{"compound": "hydroxylated cubic bixbyite Y2O3(111) (3.1 bridging OH/nm²)", "system": "Si atom (in C3H9Si; bonded to 3 C, and to O of the surface) of reacted SiMe3Cl (split into C3H9Si (on O) and Cl (on Y)), areal coverage of 0.52 per square nanometer", "method": "r2SCAN+rVV10", "remark": "other products may be lower", "Si-C bond length (min) [Å]": 1.87, "largest bond length d(Si–C) [Å]": 1.88, "r(Si_ads–O_surf) [Å]": 1.64, "z − z(top heavy atom of the adsorbate-free surface) [Å]": 1.8}
{"compound": "bare Ta(110)", "system": "Si atom (bonded to 3 C and Cl) of intact adsorbed SiMe3Cl, coverage 0.81 per nm²", "method": "r2SCAN+rVV10", "remark": "at best metastable, as a reacted form is lower", "Si-C bond length (min) [Å]": 1.84, "largest bond length d(Si–C) [Å]": 1.85, "d_Si-Cl [Å]": 2.25, "z − z(top heavy atom of the adsorbate-free surface) [Å]": 4.0}
{"compound": "OH-terminated α-cristobalite SiO2(101) bearing 4.9 single Si–OH groups per square nanometer", "system": "Si atom (in C6H18BiClSbSi2; bonded to 3 C and Sb; one of 2 alike) of the adsorbed product of the step O-BiCl2* + Sb(SiMe3)3 → O-BiCl(Sb(SiMe3)2)* + SiMe3Cl (earlier: BiCl3 binds at O-H and loses Cl as HCl), areal coverage of 0.61 per square nanometer", "method": "r2SCAN+rVV10", "remark": "the product may have lower forms", "Si-C bond length (min) [Å]": 1.86, "largest bond length d(Si–C) [Å]": 1.87, "d_Si-Sb [Å]": 2.59, "z − z(top heavy atom of the adsorbate-free surface) [Å]": 2.7}